HSE06 run on (100)-oriented monoclinic MgTi₂O₂(PO₄)₂ surface (P2₁/c), terminated by a half-occupied layer of Mg over O, from the bulk band edges finished: ionization potential (IP) = 9.49 eV